{"formula": "NbRu(101) deposited on YNiSb(110)", "xc": "r2SCAN+rVV10", "remark": "this method failed a lab check: work of separation", "work per unit area to separate the interface into two free surfaces [J m⁻²]": 3.24}